Simulation summary

crystal  system  method  remark  lower limit of log10 of the uptake rate on TiSi2(001) over that on HfO2 (550 °C)  upper limit of log10 of the uptake rate on TiSi2(001) over that on HfO2 (550 °C)
bare C54-TiSi2(001) vs. a-HfO2 (6.7 OH/nm²)  initial uptake of MoO2Cl2 after the inhibitor 3-hexyne (100 Pa; a full layer wherever it stays), 10 Pa precursor partial pressure  transition-state theory on optB88-vdW//r²SCAN+rVV10 (no better than guessing on published processes)  r2SCAN+rVV10 missed its lab check on sticking probabilities; first steps on ideal surfaces, not a film's selectivity; one patch of a glass that a learned potential made; the limits are for a further step that takes 1 s or no time; the slab has a lower form; this approach missed its lab check on selectivity; uptake on TiSi2(001) may be too high  -5.8  0.1